DFT results

With HLE16, we obtain for a neutral Zn-on-Sb antisite in Zn3SbI3 (Pm) (28-atom cell) (remark: doubtful) a total spin moment per cell of 0.988 Bohr magnetons.

With HSE, we obtain for hexagonal Zn2Mo3O8 (P6_3mc) (remark: doubtful: this method may have relaxed the cell to another structure than the given one) a formation energy per atom of -1.78 eV atom⁻¹.

Calculations on O(N) in orthorhombic Zr3GaN (Cmcm) (site fraction 1/6) with EV93 yield an average DOS within approximately ±0.4 eV of the Fermi level of 0.578 states/eV per atom.

Calculations on the tetragonal Sc5ZrIn4(110) surface (P4/mmm) (7.0 Å thick layer) with r²SCAN yield an E_vac − E_F of 3.86 eV.

With r²SCAN, we obtain for monoclinic Ag5Zn2Ga4 (C2/m) a shortest interatomic contact of 2.676 angstrom.

Calculations on monoclinic nickel metasilicate (NiSiO3) (C2/c) with GGA-PBEsol yield an elastic Debye temperature θ_D of 551.3 K.

Calculations on neutral Mn(Sr) in tetragonal Sr2MnS2F2 (P-4m2) (28 atoms per supercell) with MS1 yield a total spin moment per cell of 5 Bohr magnetons and a maximum site-projected spin moment of 4.612 Bohr magnetons.

With r²SCAN, we obtain for the tetragonal Pb5SSe4(110) surface (I4/m) (13.6 Å thick layer) a surface energy of 0.31 J/m².

With r²SCAN, we obtain for Sn substituting for Nb (12-fold site) in Nb5Se4 (I4/m) (1 in 15) an average DOS within approximately ±0.4 eV of the Fermi level of 0.558 states/eV per atom.

With MACE-MPA-0 (machine-learned potential), we obtain for a neutral Au vacancy (next to 1 Ag and 6 Ba) in Ba6PdAu2Ag (R3) (30-atom cell, from the pure elements) a formation enthalpy of 1.45 eV.

Calculations on the tetragonal PdAu8(110) surface (I4/mmm) (18.2 Å thick layer) with WC yield a calculated energy gap of 0.00 eV.

With r²SCAN, we obtain for orthorhombic V4C2Si (Cmcm) a cell length a of 3.037 angstrom, a b lattice parameter of 9.735 angstrom and a lattice parameter c of 10.28 angstrom.

Calculations on the tetragonal MgScZr2(110) surface (P4mm) (4.5 Å thick layer) with HSE03 yield an E_vac − E_F of 3.52 eV.

Calculations on the (11-20) surface of HfNbCS (P-6m2) (8.3 Å film) with GGA-PBEsol yield a surface energy of 2.41 J/m².

Calculations on monoclinic MgCuAgZn6 (Cm) with DFT-LDA yield an average DOS within approximately ±0.4 eV of the Fermi level of 0.280 states/eV per atom.

With GGA-PBEsol, we obtain for the tetragonal Pd7In(100) surface (I4/mmm) (9.8 Å thick layer) a surface energy of 1.78 J/m².

Calculations on wurtzite zinc monosulfide (P6_3mc) with DD-r2SCANH yield a calculated widest gap in the density of states around E_F of 3.938 eV and a calculated HOMO-LUMO gap of 3.938 eV. As measured, it has a band gap of 3.91 eV (2H, 2 K, gap at Gamma).

With r²SCAN, we obtain for the monoclinic Pd3Au2AgSn6(100) surface (C2/m) (13.2 Å thick layer) an average distance from each atom to its closest neighbor of 2.735 angstrom, a slab thickness d between the centres of the outermost atoms of 12.38 angstrom and a shortest interatomic contact of 2.610 angstrom.

With DFT-LDA, we obtain for neutral Ni(Ti) in hexagonal TiNi2Al (P6_3/mmc) (32-atom supercell, referenced to the pure elements) (remark: doubtful: it includes the strain energy of another functional's geometry) a formation enthalpy of 2.07 eV.

Calculations on the (110) surface of V4CrMn (P4/mmm) (6.1 Å film) with HSE12s (remark: doubtful: it includes the strain energy of another functional's geometry) yield a surface energy of 3.55 J/m².

Calculations on neutral Si(i) in monoclinic Hf2ZrNi4Si4 (C2/m) (33 atoms per supercell) with r²SCAN yield an average DOS within approximately ±0.4 eV of the Fermi level of 0.379 states/eV per atom.

With HSE12s, we obtain for neutral V(Mg) (site 1 of 5) in tetragonal Mg12In3Bi (P4/mmm) (32 atoms per supercell) an average DOS within approximately ±0.4 eV of the Fermi level of 0.369 states/eV per atom.

Calculations on the cubic RhAsS(110) surface (P2_13) (4.1 Å thick layer) with HSEsol yield an EA of 4.98 eV.

Calculations on Ba5SrLu4O10Te2 (I4mm) with BEEF-vdW yield a V/N of 20.8 A^3/atom.